{"formula": "Fr5Pt3N3", "sg": "P-62m, hexagonal", "xc": "r2SCAN+rVV10", "daylight transmittance of a 10 nm film [%]": 69}
{"formula": "Sr2IrSbN", "sg": "P4/mmm", "xc": "r2SCAN+rVV10", "daylight transmittance of a 10 nm film [%]": 48}